Computed values

According to HSE06 (partly with r2SCAN force constants) + T-matrix and Boltzmann transport, a La_Ga center in monoclinic Ga2O3 (neutral defects on octahedrally coordinated Ga sites at 1×10²⁰ cm⁻³, lattice constants a > c > b) (remark: the same calculation in r2SCAN missed its lab check) has a lattice thermal conductivity at 300 K (along a) of 8.93 W/(m K), a lattice thermal conductivity at 300 K (along b) of 14.3 W/(m K) and a lattice thermal conductivity at 300 K (perpendicular to a and b) of 11.6 W/(m K).

At the HSE06 (partly with r2SCAN force constants) + T-matrix and Boltzmann transport level, interstitial Ti in 3C-SiC in F-43m (charge +4, no free-carrier scattering, 1e20 defects/cm³) (remark: the same calculation in r2SCAN missed its lab check on dopants that give free carriers; the defect's scattering is probably a little low; may not be converged in the phonon mesh; from a small supercell, whose images affect the defect strongly) shows a lattice thermal conductivity at 300 K (free paths limited by boundaries to 20 nm) of 25.7 W/(m K), a lattice thermal conductivity at 300 K (free paths limited by boundaries to 100 nm) of 52.6 W/(m K) and a lattice thermal conductivity at 300 K (free paths limited by boundaries to 1000 nm) of 100 W/(m K).

At the HSE06 (partly with r2SCAN force constants) + T-matrix and Boltzmann transport level, a Cu_In center in bixbyite In2O3 (indium site of point symmetry S6, charge-neutral, total spin moment 2 μ_B per defect, defect density 1e20 cm⁻³) (remark: the same calculation in r2SCAN missed its lab check; leaves out scattering by the defect's spin or reorientation) shows a lattice thermal conductivity at 300 K (with only the defect's mass change) of 12.5 W/(m K) and a lattice thermal conductivity at 300 K (with only the defect's force-constant change) of 12.5 W/(m K).

At the PBEsol (partly with r2SCAN force constants) + T-matrix and Boltzmann transport level, boron vacancies in zinc-blende BP (q = -3, defect density 1×10²⁰ cm⁻³, without phonon-carrier scattering) (remark: the same calculation in r2SCAN missed its lab check on dopants that give free carriers; from a small supercell, whose images affect the defect strongly; a lower structure may have been missed; this charge state may not be the stable one) shows a lattice thermal conductivity at 300 K (free paths limited by boundaries to 20 nm) of 23.6 W/(m K), a lattice thermal conductivity at 300 K (free paths limited by boundaries to 100 nm) of 47.7 W/(m K) and a lattice thermal conductivity at 300 K (free paths limited by boundaries to 1000 nm) of 84.8 W/(m K).

At the r2SCAN + T-matrix and Boltzmann transport level, a Zn_In center in w-InN (defects of charge -1 at 1×10²⁰ cm⁻³, no scattering by free electrons or holes, mean over crystal directions) (remark: this method missed its lab check on dopants that give free carriers; the defect's scattering is probably a little low) shows a lattice thermal conductivity at 300 K (free paths limited by boundaries to 20 nm) of 11.3 W/(m K), a lattice thermal conductivity at 300 K (free paths limited by boundaries to 100 nm) of 28.3 W/(m K) and a lattice thermal conductivity at 300 K (free paths limited by boundaries to 1000 nm) of 58.3 W/(m K).

At the HSE06 (partly with r2SCAN force constants) + T-matrix and Boltzmann transport level, a Sb_Al center in alpha-Al2O3 (q = +2, defect density 1×10²⁰ cm⁻³, without phonon-carrier scattering) (remark: the same calculation in r2SCAN missed its lab check on dopants that give free carriers; the defect's scattering is probably a little low) shows a lattice thermal conductivity at 300 K (perpendicular to c) of 27.1 W/(m K) and a lattice thermal conductivity at 300 K (along c) of 28.0 W/(m K).

According to r2SCAN + T-matrix and Boltzmann transport, a H_i center in rutile SnO2 (defects of charge +1 at 1×10²⁰ cm⁻³, no scattering by free electrons or holes, mean over crystal directions) (remark: this method missed its lab check on dopants that give free carriers; the defect's scattering is probably a little low) has a lattice thermal conductivity at 300 K (free paths limited by boundaries to 20 nm) of 11.2 W/(m K), a lattice thermal conductivity at 300 K (free paths limited by boundaries to 100 nm) of 21.1 W/(m K) and a lattice thermal conductivity at 300 K (free paths limited by boundaries to 1000 nm) of 33.2 W/(m K).

At the PBEsol (partly with r2SCAN force constants) + T-matrix and Boltzmann transport level, an O_i center in zinc-blende GaAs (q = -2, defect density 1×10²⁰ cm⁻³, without phonon-carrier scattering) (remark: the same calculation in r2SCAN missed its lab check on dopants that give free carriers; the defect's scattering is probably a little low) shows a lattice thermal conductivity at 300 K (with only the defect's force-constant change, as if it had no mass) of 20.7 W/(m K).

According to PBEsol (partly with r2SCAN force constants) + T-matrix and Boltzmann transport, a C_O center in periclase (MgO) (charge state +4, off-site C (interstitial–vacancy-like), free-carrier scattering neglected, defect concentration 1×10²⁰ cm⁻³) (remark: the same calculation in r2SCAN missed its lab check on dopants that give free carriers; the defect's scattering is probably a little low) has a lattice thermal conductivity at 300 K (with only the defect's force-constant change) of 31.7 W/(m K).

According to HSE06 (partly with r2SCAN force constants) + T-matrix and Boltzmann transport, interstitial Al in C in Fd-3m (charge +2, 1 unpaired electron, no free-carrier scattering) (remark: the same calculation in r2SCAN missed its lab check on dopants that give free carriers; leaves out scattering by the defect's spin or reorientation; rough, as it's largely extrapolated to long waves; from a small supercell, whose images affect the defect strongly) has a lattice thermal conductivity at 300 K (1e21 defects/cm³) of 248 W/(m K).

At the PBEsol (partly with r2SCAN force constants) + T-matrix and Boltzmann transport level, a Sb_Zn center in wurtzite ZnO (defects of charge +3 at 1×10²⁰ cm⁻³, no scattering by free electrons or holes, mean over crystal directions) (remark: the same calculation in r2SCAN missed its lab check on dopants that give free carriers; the defect's scattering is probably a little low; the change in the bonds probably reaches beyond the atoms calculated) shows a lattice thermal conductivity at 300 K (with only the defect's force-constant change) of 23.8 W/(m K).

At the HSE06 (partly with r2SCAN force constants) + T-matrix and Boltzmann transport level, a Si_As center in zinc-blende AlAs (q = -1, defect density 1×10²⁰ cm⁻³, without phonon-carrier scattering) (remark: the same calculation in r2SCAN missed its lab check on dopants that give free carriers) shows a lattice thermal conductivity at 300 K (with only the defect's mass change) of 64.9 W/(m K).

According to r2SCAN + T-matrix and Boltzmann transport, As on N's site in β-Si3N4 in P63/m (6h N site, charge +2, As relaxed off the site, like an interstitial beside a vacancy, no free-carrier scattering, 1e20 defects/cm³, averaged over directions) (remark: this method missed its lab check on dopants that give free carriers; the defect's scattering is probably a little low; this method makes the pure crystal's conductivity far too high) has a lattice thermal conductivity at 300 K (free paths limited by boundaries to 20 nm) of 15.1 W/(m K), a lattice thermal conductivity at 300 K (free paths limited by boundaries to 100 nm) of 24.6 W/(m K) and a lattice thermal conductivity at 300 K (free paths limited by boundaries to 1000 nm) of 34.7 W/(m K).

At the r2SCAN + T-matrix and Boltzmann transport level, a Na_B center in c-BN (1 × 10^20 defects per cm^3, each with charge +1 and 3 unpaired electrons, no phonon scattering by free carriers) (remark: this method missed its lab check on dopants that give free carriers; the defect's scattering is probably a little low; leaves out scattering by the defect's spin or reorientation) shows a lattice thermal conductivity at 300 K (with only the defect's force-constant change) of 335 W/(m K).

According to r2SCAN + T-matrix and Boltzmann transport, B on Ga's site in wurtzite GaN in P63mc (neutral, averaged over directions) (remark: this method missed its lab check) has a lattice thermal conductivity at 300 K (1e17 defects/cm³) of 240 W/(m K), a lattice thermal conductivity at 300 K (1e18 defects/cm³) of 238 W/(m K), a lattice thermal conductivity at 300 K (1e19 defects/cm³) of 221 W/(m K), a lattice thermal conductivity at 300 K (1e20 defects/cm³) of 154 W/(m K) and a lattice thermal conductivity at 300 K (1e21 defects/cm³) of 66.0 W/(m K).

At the HSE06 (partly with r2SCAN force constants) + T-matrix and Boltzmann transport level, an Er_Ga center in ZnInGaO4 in R3m, #160 (ordered supercell, charge state 0, 1E+20 defects/cc, isotropic average) (remark: the same calculation in r2SCAN missed its lab check; the real, disordered material conducts heat much less well) shows a lattice thermal conductivity at 300 K (free paths limited by boundaries to 20 nm) of 5.11 W/(m K), a lattice thermal conductivity at 300 K (free paths limited by boundaries to 100 nm) of 8.58 W/(m K) and a lattice thermal conductivity at 300 K (free paths limited by boundaries to 1000 nm) of 14.3 W/(m K).